compound & symmetry & system & theory & remark & result \\
\hline
freestanding (001)-oriented HfO2 thin film 6 cation layers thick, cut from the ferroelectric orthorhombic Pca2_1 phase & - & c-axis polarization, 26 Å² cell, 4 H2O added to each surface, 1 H⁺ relocated from the positively poled to the negatively poled surface & r2SCAN+rVV10 & not checked against measurements & mean Bader charge of H2O bound to no cations (at the polarization's negative face) 0.00 e; mean bond length ⟨d⟩ between H2O and its 1 cation neighbour on the face with negative bound charge 2.26 Å; Bader charge averaged over H2O species bonded to 1 cation at the surface with negative bound charge -0.03 e \\
pristine RuAl(110) & - & surface Al atom (bonded to 6 Ru and 4 Al, and to Mg of the adsorbate; 0.1 Å below the adsorbate-free surface's top heavy atom) beside reacted MgCp2 (split into C5H5Mg (on Al and Ru) and C5H5 (on Ru)), adsorbed at an areal density of 1.00/nm² & RPBE ΔSCF on r2SCAN+rVV10 geometries & its lab check passed, but had no case like this; other products may be lower & ΔBE(Al 2p3/2) vs. the substrate peak 0.07 eV \\
nitrogen-on-oxygen substitutional defect in amorphous indium-gallium-zinc oxide (In:Ga:Zn molar ratio of 1:2:1) & - & EF at the CB minimum, chemical potentials set to half the N2 and O2 energies, oxygen site previously 1.84 Å from Ga, 1.92 Å from Zn and 2.10 Å from In & DFT (r2SCAN) & a learned potential made the glass; not checked against measurements, and a related check on crystals missed; one site in one model & formation energy at charge +1 5.88 eV \\
neutral Kr atom interacting with a neutral Hg atom in vacuum & - & lowest-energy state found, with respect to the isolated atoms & scalar-relativistic ωB97M-V & not checked against measurements & E_int at R = 2.4 Å 1.785 eV; E_int at R = 2.6 Å 0.961 eV; E_int at R = 2.8 Å 0.502 eV; E_int at R = 3 Å 0.248 eV; E_int at R = 3.25 Å 0.087 eV; E_int at R = 3.5 Å 0.018 eV \\
electron ionization of gaseous Ni(CO)2 with neutral loss of Ni(CO) to leave CO⁺ and 2 free electrons & - & - & B2GP-PLYP-D3(BJ)//ωB97X-D3(BJ) & not checked against measurements & thermochemical threshold at 0 K 16.10 eV \\
reaction Ru(acac)2(CO)2(g) + 8/3 SiH2I2(g) → RuSi(s) + SiI4(g) + 2 CH3CHO(g) + 4/3 CH3CCH(g) + 2/3 SiI2(g) + 4 CO(g) + 3 H2(g) & - & acac: acetylacetonate & CCSD(T) with measured sublimation enthalpies and rev-vdW-DF2's formation energy of the solid & - & ΔH_298K for the reaction 5.27 eV \\
amorphous In-Ga-Zn oxide (In:Ga:Zn = 1:4:1) & - & Ga atom (bonded to 6 O; 3.69 Å from the defect) at interstitial H (charge +1; as a hydroxyl; nearest metals Ga at 2.3 Å, Zn at 2.5 Å, Ga at 2.5 Å, Ga at 2.5 Å and Zn at 2.8 Å) & DFT (r2SCAN) & such values missed their lab check; a learned potential made the glass & ⁷¹Ga NMR quadrupolar coupling parameter C_Q 11.4 MHz; EFG asymmetry parameter η 0.72 \\
AlN & P63mc & ordered alloy with Ga on 1 of 6 Al sites, wurtzite structure, neutral Al5GaN6 cell of symmetry P31m, in tension along [0001], other stresses relaxed & HSE06 on r2SCAN geometries & on a coarse k-mesh that may miss the band edges & band gap at the r2SCAN peak stress (highest occupied to lowest unoccupied level, zero if the solute adds carriers) 3.35 eV \\
the reaction CH3C(C)C(CH)CH3* → CH3C(C)C(C)CH3* + H* on Ru(0001) & - & - & harmonic transition-state theory on optB88-vdW//rev-vdW-DF2 & the same calculation in rev-vdW-DF2 missed its lab check on barriers & decadic logarithm of the forward rate coefficient in s⁻¹ at 200 °C 10.6; decadic logarithm of the forward rate coefficient in s⁻¹ at 300 °C 11.1; decadic logarithm of the forward rate coefficient in s⁻¹ at 400 °C 11.4; log10 of the site-normalized backward rate constant in s⁻¹ at unit coverages, 300 °C 8.2 \\
the reaction Al(CH3)3Cl* + Rh(CO)2* → Al(CH3)2Cl* + Rh(CH3)(CO)2* on Rh(111) & - & - & harmonic transition-state theory on r2SCAN+rVV10//rev-vdW-DF2 & the same calculation in rev-vdW-DF2 missed its lab check on barriers; a pose with a barely broken bond is lower; the barrier may be too low, as DFT didn't follow the whole path; only an estimate, as no saddle converged; the slab's lower magnetic state isn't used & common logarithm of the rate constant of the forward reaction in s⁻¹ per site, at 200 °C and unit coverages 10.0; common logarithm of the rate constant of the forward reaction in s⁻¹ per site, at 300 °C and unit coverages 10.5; common logarithm of the rate constant of the forward reaction in s⁻¹ per site, at 400 °C and unit coverages 10.8 \\
bare TiN(100) & - & reaction Mo(PhEt)2 → Mo(PhEt)* + PhEt* (Mo(PhEt)2 = bis(ethylbenzene)molybdenum) at a full inhibitor layer of 3-hexyne (bound by hexyne → C6H9* + ½ H2; 2.8 per nm²), less one molecule per cell,, 1.78 nm² cell & optB88-vdW//r2SCAN+rVV10 & not checked against measurements; a structure isn't fully relaxed; from a constrained structure, not a true saddle; the inhibitors move aside, over an unknown barrier & ΔE‡ relative to the separated reactants 0.53 eV; ΔE‡ shift of the TS level by the inhibitor (inhibited − uninhibited, best site on each) 0.69 eV \\
CuAl2 & I4/mcm & migration of the hydrogen interstitial, tunneling neglected, along the fastest direction [001] & r2SCAN+rVV10 + harmonic transition-state theory on rescaled r2SCAN geometries and vibrations & not checked against measurements; in at least one functional the barrier is too small to resolve; rough, as the barrier is comparable to kT & log10 of the diffusion coefficient in m²/s at 100 °C -7.3; log10 of the diffusion coefficient in m²/s at 400 °C -7.4; log10 of the diffusion coefficient in m²/s at 800 °C -7.3; activation energy for diffusion from the Arrhenius slope at 400 °C 0.00 eV; log10 of the diffusion pre-exponential factor D0 (m²/s) at 400 °C -7.3 \\
NH2/NH-terminated β-Si3N4(10-10) (4.5 NH2 nm⁻², 4.5 NH nm⁻²) & - & band of the scissor of NH2 bonded to Si (6 modes per cell), slab model with a cell area of 1.3 nm² & r2SCAN+rVV10 & such values missed their lab check in r2SCAN+rVV10 & ω_harm (lowest mode of the band) 1581 cm-1; highest harmonic normal-mode frequency within the band 1605 cm-1 \\
the a fault with a vector of about [0.57 -0.57 0.57], which began as the antiphase boundary on (1 2 1) with displacement vector 1/2[1 -1 1] in CsCl-type ScAl & - & - & LAK + Landauer transport & the same calculation in r2SCAN missed its lab check on pure metals' clean boundaries; it slid to another displacement vector as it relaxed & area-specific resistance 4.09 fΩ m²; average reflection probability R 60.4 %; ballistic Landauer conductance per unit area 0.1475 ×10¹⁵ S/m² \\
amorphous Al2O3 with 7.2 OH per nm² & - & reaction O-[C3H9Si]* + AlMe2(OiPr) → O-AlMe(OiPr)* + [C3H9Si]Me (AlMe2(OiPr) = isopropoxodimethylaluminium) at a full inhibitor layer of (dimethylamino)trimethylsilane (bound by SiMe3(NMe2) + H* → SiC3H9* + C2H7N; 2.7 per nm²), less one molecule per cell,, 1.11 nm² cell & HSE06-D3(BJ)//r2SCAN+rVV10 & not checked against measurements; one patch of a glass that a learned potential made; the slab has a lower form & reaction energy from the separated reactants to the adsorbed products -1.16 eV; reaction energy between isolated reactants and isolated products -0.59 eV \\
the gas-phase ion-pair formation e⁻ + MoOBr2 → MoOBr⁺ + Br⁻ + e⁻ & - & - & CCSD(T)//ωB97X-D3(BJ) & not checked against measurements; some of this molecule's thresholds have a large triples correction & thermochemical threshold at 0 K 8.72 eV \\
Q³ α-cristobalite SiO2(101) surface (4.9 SiOH nm⁻²) & - & band of the Si-O stretch of OH bonded to Si (mixed with the motion of the slab's own bonds; the higher in wavenumber of 2 such; one mode per cell) at the reacting site after the step O-H* + SiMe2(NMe2)2 → O-SiMe2(NMe2)* + HNMe2, slab model with a cell area of 1.6 nm² & rev-vdW-DF2 & such values missed their lab check in r2SCAN+rVV10; the product may have lower forms & vibrational frequency in the harmonic approximation 935 cm-1 \\
gas-phase reaction TaEtCl4 → TaHCl4 + C2H4 & - & - & ωB97M-V//PBE0-D3(BJ) & not checked against measurements; the saddle lies below the separated products & enthalpy of activation at 298 K (one step) 101.7 kJ/mol; single-step Gibbs free energy barrier at 298 K and 1 bar 106 kJ/mol; single-step Gibbs free energy barrier at 500 K and 1 bar 109 kJ/mol; single-step Gibbs free energy barrier at 700 K and 1 bar 111 kJ/mol \\
gas-phase reaction GaCpCl2 → GaCpCl + Cl & - & - & CCSD(T)//PBE0-D3(BJ) & not checked against measurements & bond-breaking enthalpy at 298 K 403.4 kJ/mol \\
electron ionization of gaseous Y(NH2)2 with neutral loss of Y(NH2) to leave NH2⁺ and 2 free electrons & - & - & ωB97M-V//ωB97X-D3(BJ) & not checked against measurements & thermochemical threshold at 0 K 14.69 eV \\
AlO adsorbate on W(110) & - & - & rev-vdW-DF2 & - & net adsorbate charge (Bader partitioning of the electron density) -0.44 e; ΔWF on adsorption, 1.14 nm² per adsorbate -0.25 eV; largest harmonic frequency of the adsorbed species 455 cm-1 \\
non-crystalline InGaZnO4 & - & O atom (bonded to 2 In, 1 Ga and 1 Zn; 2.97 Å from the defect) at an O vacancy holding two H (charge 0; as one H on metal and a hydroxyl; the missing O was bonded to 3 In; nearest metals In at 2.0 Å, In at 2.1 Å, In at 2.3 Å, Zn at 3.0 Å and Zn at 3.2 Å) & DFT (r2SCAN) & not checked against measurements; a learned potential made the glass; it may ionize in a larger cell; includes a lasting rearrangement of the glass; with the core hole its sign may differ & O 1s BE shift (initial state only) vs. mean O BE of the defect-free film 0.17 eV; initial-state O 1s core-level binding energy shift relative to the same atom in the defect-free structure 0.48 eV \\
gas-phase reaction Hf(CH3)2Cp2 + SiH(OSiH3)3 → Hf(Si(OSiH3)3)(CH3)2Cp + CpH & - & second reactant: a molecular model of a hydride; surface modeled: silica & PW6B95-D3(BJ)//ωB97X-D3(BJ) & not checked against measurements & molar reaction enthalpy ΔrH at T = 298 K 214.9 kJ/mol \\
HfAl & Cmcm & exchange of a host Hf atom with a neighboring Hf vacancy, hop length 4.12 Å, hop vector (0, -0.33, 0.5) in units of the lattice vectors a, b, c & r2SCAN + a wind-force scattering model & this method missed its lab check; its sign is often wrong in transition metals & electron-wind coefficient K = Z*_wind ρ for current along the jump (negative for a push along the electron flow) -238 μΩ cm; K (= Z*w·ρ, I ∥ b, negative along the electron flow) -280 μΩ cm; wind-force parameter K = Z*w ρ for c-axis current (negative when the electron wind pushes the atom along the electron flow) -123 μΩ cm \\